When ZnCo3Fe8O16 (space group Cm) is calculated with r2SCAN+U, the shear modulus is 72 GPa and the Young's modulus is 192 GPa.